{"formula": "rhombohedral AlGa₄In₃N₈", "sg": "No. 160", "xc": "r²SCAN+rVV10", "calculated largest E_g near the Fermi energy [eV]": 0.581, "calculated electronic gap between occupied and empty levels [eV]": 0.581}
{"formula": "delafossite CoPdO₂", "case": "Ca_Pd, 1 out of 7", "xc": "DFT (PBEsol)", "N(E) within ~0.4 eV of E_F [states/eV per atom]": 0.389}
{"formula": "orthorhombic NiCoRu", "sg": "No. 25", "xc": "DFT (PBEsol)", "cell parameter a [Å]": 2.573, "unit cell dimension b [Å]": 3.556, "unit-cell parameter c [Å]": 7.528, "crystal density [g/cc]": 10.54, "⟨d_NN⟩ [Å]": 2.429, "average bond length from Ni to its 12 closest atoms [Å]": 2.522}
{"formula": "trigonal InNb₆S₈", "sg": "No. 143", "case": "S_Nb× (site 1 of 2), 30-atom host supercell, chemical potentials taken from the elemental phases", "xc": "DFT (r2SCAN)", "ΔE_f [eV]": 3.5}
{"formula": "Al₂Co₃Mg", "case": "film with its surfaces parallel to the (110) planes, with a thickness of about 8 Å", "xc": "DFT (r2SCAN)", "remark": "doubtful: the cells may be in different spin or electronic states, so their differences needn't come from the stated change", "work function φ [eV]": 4.3}
{"formula": "Pb4S2SeTe", "sg": "R-3m", "case": "(10-10) surface, 6.2 Å film", "xc": "DFT (r2SCAN)", "electron affinity χ [eV]": 4.1}
{"formula": "orthorhombic SnAg₂RaSe₄", "sg": "No. 23", "xc": "BEEF-vdW", "harmonic mean of the directional hole effective masses [m_e]": 0.428}
{"formula": "monoclinic Zn₂CdMg₃Se₆", "sg": "No. 8", "xc": "HSE06+SOC", "calculated largest E_g near the Fermi energy [eV]": 2.527, "calculated electronic gap between occupied and empty levels [eV]": 2.527}
{"formula": "rhombohedral V₂Ti₂Ta₃C₇", "sg": "No. 166", "case": "F_C (next to 6 Ta), dopant: F, 4.76%", "xc": "r²SCAN+SOC", "N(E) within ~0.4 eV of E_F [states/eV per atom]": 0.314}
{"formula": "orthorhombic MoNbTa₂B₄", "sg": "No. 38", "case": "V_B× (site 3 of 3), 24-atom host supercell, chemical potentials taken from the elemental phases", "xc": "DFT (r2SCAN)", "ΔE_f [eV]": 2.2}
{"formula": "rhombohedral Zn₂Cd₅S₆Se", "sg": "No. 160", "case": "Zn_Cd× (site 3 of 5), 42-atom host supercell, chemical potentials taken from the elemental phases", "xc": "r²SCAN-L", "remark": "doubtful: it includes the strain energy of another functional's geometry", "ΔE_f [eV]": -0.3}
{"formula": "rhombohedral HoRbS₂", "sg": "No. 166", "case": "(112̄0)-oriented surface, film 6.0 angstroms in thickness", "xc": "DFT (PBEsol)", "remark": "not the ground state", "electron affinity χ [eV]": 3.6}